First-principles data

We ran ωB97M-V//ωB97X-D3(BJ) on the silylation channel of the gas-phase NbF5 + SiH2Cl2 reaction leading to Nb(SiHCl2)F4 + HF (remark: not checked against measurements) and found that its activation enthalpy at 298 K (from separated reactants, singlet path) is 169.6 kJ/mol.
We ran CCSD(T)//ωB97X-D3(BJ) on the gas-phase formation of AlH(CH3)Cl and CH4 from AlH(CH3)2 and HCl by protonolysis (remark: the same calculation in ωB97M-V missed its lab check on activation energies) and found that its activation enthalpy at 298 K (from separated reactants, singlet path) is 3.6 kJ/mol.
When the gas-phase reaction HfI4 + cyclo[OSiH2OSiH2OSiH2OSiH2] → Hf(OSiH2OSiH2OSiH2OSiH2I)I3 (second reactant: a molecular model of a siloxane ring of four Si; surface modeled: silica) is calculated with PBE0-D3(BJ)//ωB97X-D3(BJ) (remark: not checked against measurements; another of the model's groups binds in the highest saddle, which may lie too low), the activation enthalpy at 298 K (from separated reactants, singlet path) is 32.9 kJ/mol.
We ran PBE0-D3(BJ)//ωB97X-D3(BJ) on the gas-phase formation of SiCl3OCHO and H2 from SiHCl3 and HCOOH by protonolysis (remark: the same calculation in ωB97M-V missed its lab check on activation energies) and found that its activation enthalpy at 298 K (from separated reactants, singlet path) is 85.3 kJ/mol.
When the gas-phase reaction BH2I → BH + HI is calculated with PBE0-D3(BJ) (remark: not checked against measurements; the saddle lies below the separated products), the activation enthalpy at 298 K (one step) is 415.1 kJ/mol and the activation entropy at 298 K and 1 bar (one step) is 28 J/(mol K).
When the oxidative addition reaction RuCl2(CO)2 + HCl → RuHCl3(CO)2 in the gas phase is calculated with CCSD(T)//ωB97X-D3(BJ) (remark: the same calculation in ωB97M-V missed its lab check on activation energies; its basis overbinds saddles with such heavy atoms, so the barrier is probably too low), the activation enthalpy at 298 K (from separated reactants, singlet path) is 56.1 kJ/mol.
We ran ωB97M-V//PBE0-D3(BJ) on the gas-phase reaction Si(OEt)4 + HF → SiF(OEt)3 + EtOH (remark: not checked against measurements; the barrier from the reactants' complex may be much higher) and found that its activation enthalpy at 298 K (one step, from separated reactants) is 47.2 kJ/mol, its Gibbs energy of activation at 298 K and 1 bar (one step, from separated reactants) is 92 kJ/mol, its Gibbs energy of activation at 500 K and 1 bar (one step, from separated reactants) is 122 kJ/mol and its Gibbs energy of activation at 700 K and 1 bar (one step, from separated reactants) is 153 kJ/mol.
When the gas-phase reaction InEt2(hmds) → InHEt(hmds) + C2H4 (hmds: bis(trimethylsilyl)amido) is calculated with PBE0-D3(BJ) (remark: not checked against measurements), the activation enthalpy at 298 K (one step) is 174.6 kJ/mol and the activation entropy at 298 K and 1 bar (one step) is -14 J/(mol K).